Computed values

Formula; Space group; Method; Remark; a-axis phonon-limited resistivity at 673 K [μΩ-cm]; ρ_ph along the b axis at 673 K [μΩ-cm]; c-axis phonon-limited resistivity at 673 K [μΩ-cm]; Orientationally averaged phonon-limited resistivity at 673 K [μΩ-cm]
orthorhombic BePd3; No. 63; r2SCAN+SOC + Boltzmann transport; the same calculation in r2SCAN missed its lab check; 9.31; 14.3; 19.3; 13.1